Ta5Se2 in No. 139 was studied in vdW-DF3-opt2, where its net magnetization equals 0.00 μB per atom.
Within HSE06, NaGe2N3 in Cmc21 is found to have a net magnetization of 0.00 μB per atom.
Within r2SCAN+rVV10, BaPoO3 in No. 62 is found to have a net magnetization of 0.00 μB per atom.
Within r2SCAN, NbPd3In2 in No. 123 is found to have a net magnetization of 0.00 μB per atom.
Within PBEsol, Cs3NbO4 in I-43m is found to have a net magnetization of 0.00 μB per atom.
Within r2SCAN+rVV10, BiSeCl in No. 62 is found to have a net magnetization of 0.00 μB per atom.
GdOsH8 in No. 107 was studied in r2SCAN, where its net magnetization equals 0.00 μB per atom.
Within PBEsol, Th3HgC in Pm-3m is found to have a net magnetization of 0.00 μB per atom.
K2Na(SCN)3 in No. 161 was studied in r2SCAN, where its net magnetization equals 0.00 μB per atom.
Within r2SCAN, HgBeAl2Te5 in No. 1 is found to have a net magnetization of 0.00 μB per atom.
Ca(SCN)2 in No. 15 was studied in r2SCAN+rVV10, where its net magnetization equals 0.00 μB per atom.
Within r2SCAN+rVV10, K2BrCl5 in No. 12 is found to have a net magnetization of 0.00 μB per atom.
Within r2SCAN, Sn2Sb12P7 in No. 147 is found to have a net magnetization of 0.00 μB per atom.
Sc2W2AlC2N in No. 194 was studied in r2SCAN, where its net magnetization equals 0.00 μB per atom.
Within HSE06, ZnSnP2 in No. 26 is found to have a net magnetization of 0.00 μB per atom.
Within r2SCAN+D4, Hg2SCN in No. 2 is found to have a net magnetization of 0.00 μB per atom.
Within r2SCAN+rVV10, KPt2As2 in No. 12 is found to have a net magnetization of 0.00 μB per atom.
Sc2TcAl in No. 225 was studied in r2SCAN+rVV10, where its net magnetization equals 0.00 μB per atom.
KBiO3 in No. 63 was studied in r2SCAN, where its net magnetization equals 0.00 μB per atom.
NaAgTa2O6 in No. 146 was studied in r2SCAN, where its net magnetization equals 0.00 μB per atom.
Li6BAs3 in No. 167 was studied in r2SCAN+D4, where its net magnetization equals 0.00 μB per atom.
KSrAs in No. 194 was studied in HSE06, where its net magnetization equals 0.00 μB per atom.
monoclinic LaTaO4 in P21/c was studied in r2SCAN, where its net magnetization equals 0.00 μB per atom.
Within r2SCAN, Bi4Ti3O12 in No. 9 is found to have a net magnetization of 0.00 μB per atom.